Simulation summary

At the r²SCAN level, the (21-30) surface of hexagonal CaPd2Cu3 intermetallic [P6/mmm] shows a work function φ of 3.68 eV.
According to r²SCAN, MgHgSeS [R3m] has an optical dielectric constant calculated with r2SCAN of 6.60.
According to r2SCAN+rVV10, cubic Na3AsSe3 [P213] has a bulk modulus B0 of 23 GPa.
According to r2SCAN+rVV10, Sc4Co3Cu [P4/mmm] has a shear modulus of 57 GPa and an E of 145 GPa.
According to r²SCAN, the (11-20) surface of CaCu5-type SrCu5 [P6/mmm] has a work function φ of 3.65 eV.
At the r²SCAN level, the (111) surface of SrRhPtSn2 [P4/nmm] shows a work function φ of 3.86 eV.
At the r2SCAN+rVV10 level, a neutral vacancy on the aluminum sublattice in tetragonal copper gallium aluminum telluride (Cu2GaAlTe4) [I-4] (Al-rich chemical potentials) shows a formation enthalpy of 2.21 eV.
According to r2SCAN+U, trigonal gallium chromium vanadium oxide (Ga8CrV7O24) [P-3m1] has a theoretical band gap Eg of 1.32 eV.